1. NiMgP2O7 (P-1): r2SCAN+U shifted to the HSE06 gap long-wavelength refractive index 1.66, high-frequency dielectric constant ε_∞ 2.76, index of refraction n for 589 nm light 1.68, zero-frequency electronic birefringence Δn(0) 0.028, birefringence Δn at 589 nm 0.029, V-number 68
2. FrAmSe2O8 (P-1): r2SCAN shifted to the HSE06 gap long-wavelength refractive index 1.61, high-frequency dielectric constant ε_∞ 2.60, index of refraction n for 589 nm light 1.63, zero-frequency electronic birefringence Δn(0) 0.022, birefringence Δn at 589 nm 0.021, V-number 52
3. HgLiRbBr4 (P2_1/m): r2SCAN+rVV10 shifted to the HSE06 gap long-wavelength refractive index 1.88, high-frequency dielectric constant ε_∞ 3.55, index of refraction n for 589 nm light 1.95, zero-frequency electronic birefringence Δn(0) 0.156, birefringence Δn at 589 nm 0.184, V-number 16
4. Y5RbSe8 (C2/m): r2SCAN+rVV10 shifted to the HSE06 gap long-wavelength refractive index 2.40, high-frequency dielectric constant ε_∞ 5.74, index of refraction n for 589 nm light 2.58, zero-frequency electronic birefringence Δn(0) 0.090, birefringence Δn at 589 nm 0.124, photon energy at which the direct absorption coefficient reaches 1 μm⁻¹ 2.80 eV
5. Mn4SnO8 (C2/m): r2SCAN+U shifted to the HSE06 gap long-wavelength refractive index 2.08, high-frequency dielectric constant ε_∞ 4.32, index of refraction n for 589 nm light 2.17, zero-frequency electronic birefringence Δn(0) 0.278, birefringence Δn at 589 nm 0.333, V-number 14
6. CrLuF6 (Fm-3m): r2SCAN+U shifted to the HSE06 gap long-wavelength refractive index 1.44, high-frequency dielectric constant ε_∞ 2.09, index of refraction n for 589 nm light 1.45, V-number 71, photon energy at which the direct absorption coefficient reaches 1 μm⁻¹ 6.96 eV, calculated excess of the optical onset over the energy gap 0.91 eV
7. Cu2CmO4 (I4_1/a): r2SCAN shifted to the HSE06 gap long-wavelength refractive index 2.73, high-frequency dielectric constant ε_∞ 7.43, index of refraction n for 589 nm light 3.49, zero-frequency electronic birefringence Δn(0) 0.669, birefringence Δn at 589 nm 1.177, photon energy at which the direct absorption coefficient reaches 1 μm⁻¹ 1.81 eV
8. C24H40O6 (P-1): r2SCAN+rVV10 shifted to the HSE06 gap long-wavelength refractive index 1.58, high-frequency dielectric constant ε_∞ 2.51, index of refraction n for 589 nm light 1.60, zero-frequency electronic birefringence Δn(0) 0.064, birefringence Δn at 589 nm 0.070, V-number 57
9. CdAg2GeCl6 (R3): r2SCAN+rVV10 shifted to the HSE06 gap long-wavelength refractive index 2.06, high-frequency dielectric constant ε_∞ 4.23, index of refraction n for 589 nm light 2.13, zero-frequency electronic birefringence Δn(0) 0.030, birefringence Δn at 589 nm 0.034, V-number 19
10. KAg2AsO4 (I-42m): r2SCAN shifted to the HSE06 gap long-wavelength refractive index 1.88, high-frequency dielectric constant ε_∞ 3.53, index of refraction n for 589 nm light 1.94, zero-frequency electronic birefringence Δn(0) 0.036, birefringence Δn at 589 nm 0.043, photon energy at which the direct absorption coefficient reaches 1 μm⁻¹ 2.89 eV
11. KNaZnH4 (P21/m): r2SCAN shifted to the HSE06 gap long-wavelength refractive index 1.72, high-frequency dielectric constant ε_∞ 2.97, index of refraction n for 589 nm light 1.77, zero-frequency electronic birefringence Δn(0) 0.012, birefringence Δn at 589 nm 0.016, V-number 24
12. TbRbCs2Cl6 (P2_1/c): r2SCAN+rVV10 shifted to the HSE06 gap long-wavelength refractive index 1.62, high-frequency dielectric constant ε_∞ 2.63, index of refraction n for 589 nm light 1.64, zero-frequency electronic birefringence Δn(0) 0.005, birefringence Δn at 589 nm 0.005, V-number 46
13. AuAsSe4 (P-1): r2SCAN+rVV10 shifted to the HSE06 gap long-wavelength refractive index 2.99, high-frequency dielectric constant ε_∞ 8.93, index of refraction n for 589 nm light 4.00, zero-frequency electronic birefringence Δn(0) 0.705, birefringence Δn at 589 nm 1.744, photon energy at which the direct absorption coefficient reaches 1 μm⁻¹ 1.78 eV
14. RhFrF4 (C2/c): r2SCAN shifted to the HSE06 gap long-wavelength refractive index 1.81, high-frequency dielectric constant ε_∞ 3.27, index of refraction n for 589 nm light 1.89, zero-frequency electronic birefringence Δn(0) 0.147, birefringence Δn at 589 nm 0.240, photon energy at which the direct absorption coefficient reaches 1 μm⁻¹ 2.65 eV
15. PtAgAsS2 (Cmc2_1): r2SCAN shifted to the HSE06 gap long-wavelength refractive index 3.75, high-frequency dielectric constant ε_∞ 14.1, index of refraction n for 589 nm light 3.70, zero-frequency electronic birefringence Δn(0) 0.095, birefringence Δn at 589 nm 0.661, photon energy at which the direct absorption coefficient reaches 1 μm⁻¹ 1.15 eV
16. orthorhombic AgCsCl2: r2SCAN+rVV10 shifted to the HSE06 gap long-wavelength refractive index 1.79, high-frequency dielectric constant ε_∞ 3.20, index of refraction n for 589 nm light 1.82, zero-frequency electronic birefringence Δn(0) 0.017, birefringence Δn at 589 nm 0.018, V-number 37
17. TlCsSiSe2S (C2/m): r2SCAN+rVV10 shifted to the HSE06 gap long-wavelength refractive index 2.28, high-frequency dielectric constant ε_∞ 5.19, index of refraction n for 589 nm light 2.42, zero-frequency electronic birefringence Δn(0) 0.168, birefringence Δn at 589 nm 0.191, V-number 11
18. AgBi6O4(PO4)4 (P-1): r2SCAN shifted to the HSE06 gap long-wavelength refractive index 2.09, high-frequency dielectric constant ε_∞ 4.39, index of refraction n for 589 nm light 2.25, zero-frequency electronic birefringence Δn(0) 0.108, birefringence Δn at 589 nm 0.415, photon energy at which the direct absorption coefficient reaches 1 μm⁻¹ 1.95 eV
19. Bi6O7Cl3F (Pnma): r2SCAN shifted to the HSE06 gap + spin-orbit coupling long-wavelength refractive index 2.31, high-frequency dielectric constant ε_∞ 5.35, index of refraction n for 589 nm light 2.41, zero-frequency electronic birefringence Δn(0) 0.126, birefringence Δn at 589 nm 0.143, V-number 17
20. MoBiAgO5 (C2/c): r2SCAN shifted to the HSE06 gap long-wavelength refractive index 2.19, high-frequency dielectric constant ε_∞ 4.81, index of refraction n for 589 nm light 2.22, zero-frequency electronic birefringence Δn(0) 0.318, birefringence Δn at 589 nm 0.145, photon energy at which the direct absorption coefficient reaches 1 μm⁻¹ 1.65 eV
21. CsCaPSe4 (P21/m): r2SCAN+rVV10 shifted to the HSE06 gap long-wavelength refractive index 2.22, high-frequency dielectric constant ε_∞ 4.95, index of refraction n for 589 nm light 2.34, zero-frequency electronic birefringence Δn(0) 0.087, birefringence Δn at 589 nm 0.122, photon energy at which the direct absorption coefficient reaches 1 μm⁻¹ 2.98 eV
22. Pb2HF10P (P-1): r2SCAN+rVV10 shifted to the HSE06 gap long-wavelength refractive index 1.62, high-frequency dielectric constant ε_∞ 2.62, index of refraction n for 589 nm light 1.64, zero-frequency electronic birefringence Δn(0) 0.039, birefringence Δn at 589 nm 0.040, V-number 53
23. Sr2GaVO6 (Fm-3m): r2SCAN shifted to the HSE06 gap long-wavelength refractive index 2.32, high-frequency dielectric constant ε_∞ 5.39, index of refraction n for 589 nm light 2.49, V-number 9.3, photon energy at which the direct absorption coefficient reaches 1 μm⁻¹ 2.99 eV, calculated excess of the optical onset over the energy gap 0.17 eV
24. ZnNiAlO4 (C2/c): r2SCAN+U shifted to the HSE06 gap long-wavelength refractive index 2.24, high-frequency dielectric constant ε_∞ 5.02, index of refraction n for 589 nm light 2.70, zero-frequency electronic birefringence Δn(0) 0.200, birefringence Δn at 589 nm 0.311, photon energy at which the direct absorption coefficient reaches 1 μm⁻¹ 2.18 eV
25. CeNH (F-43m): r2SCAN shifted to the HSE06 gap long-wavelength refractive index 2.97, high-frequency dielectric constant ε_∞ 8.82, index of refraction n for 589 nm light 3.47, photon energy at which the direct absorption coefficient reaches 1 μm⁻¹ 2.70 eV, calculated excess of the optical onset over the energy gap 0.12 eV, photon energy at which the direct absorption coefficient reaches 10 μm⁻¹ 2.73 eV
26. W2AlCsO8 (P-3m1): r2SCAN shifted to the HSE06 gap long-wavelength refractive index 1.74, high-frequency dielectric constant ε_∞ 3.02, index of refraction n for 589 nm light 1.76, zero-frequency electronic birefringence Δn(0) 0.036, birefringence Δn at 589 nm 0.038, V-number 41
27. Pu3PbRb2O12 (R-3m): r2SCAN shifted to the HSE06 gap long-wavelength refractive index 2.15, high-frequency dielectric constant ε_∞ 4.62, index of refraction n for 589 nm light 2.28, zero-frequency electronic birefringence Δn(0) 0.078, birefringence Δn at 589 nm 0.202, V-number 7.5
28. BaSmCuSe2S (Cmcm): r2SCAN+rVV10 shifted to the HSE06 gap long-wavelength refractive index 2.55, high-frequency dielectric constant ε_∞ 6.49, index of refraction n for 589 nm light 2.75, zero-frequency electronic birefringence Δn(0) 0.075, birefringence Δn at 589 nm 0.087, photon energy at which the direct absorption coefficient reaches 1 μm⁻¹ 2.47 eV
29. Cs2Np2O7 (C2/m): r2SCAN shifted to the HSE06 gap long-wavelength refractive index 1.90, high-frequency dielectric constant ε_∞ 3.62, index of refraction n for 589 nm light 1.95, zero-frequency electronic birefringence Δn(0) 0.125, birefringence Δn at 589 nm 0.145, V-number 23
30. GdO2H2Cl (Pnma): r2SCAN+rVV10 shifted to the HSE06 gap long-wavelength refractive index 1.82, high-frequency dielectric constant ε_∞ 3.30, index of refraction n for 589 nm light 1.84, zero-frequency electronic birefringence Δn(0) 0.035, birefringence Δn at 589 nm 0.037, V-number 56
31. Pb3Se2Cl2 (C2/m): r2SCAN+rVV10 shifted to the HSE06 gap long-wavelength refractive index 2.87, high-frequency dielectric constant ε_∞ 8.22, index of refraction n for 589 nm light 3.37, zero-frequency electronic birefringence Δn(0) 0.452, birefringence Δn at 589 nm 0.872, photon energy at which the direct absorption coefficient reaches 1 μm⁻¹ 1.86 eV
32. CeSr2LiSe4 (P2/m): r2SCAN+rVV10 shifted to the HSE06 gap long-wavelength refractive index 2.18, high-frequency dielectric constant ε_∞ 4.74, index of refraction n for 589 nm light 2.26, zero-frequency electronic birefringence Δn(0) 0.062, birefringence Δn at 589 nm 0.076, photon energy at which the direct absorption coefficient reaches 1 μm⁻¹ 3.98 eV